Cs$_2$SnGeBr$_4$Cl$_2$ (space group Pmmm) by HSE06 (remark: doubtful: it includes the strain energy of another functional's geometry) => mixing energy relative to Cs$_2$SnGeBr$_6$ and Cs$_2$SnGeCl$_6$ in the P4/mmm structure 10.60 meV/atom
Cs2SnGeBr3Cl3 (space group Pmmm) by PET-OMat-S (machine-learned potential) (remark: doubtful: the cell and its end members may not have kept one structure) => mixing energy relative to Cs$_2$SnGeBr$_6$ and Cs$_2$SnGeCl$_6$ in the P4/mmm structure -1.208 meV/atom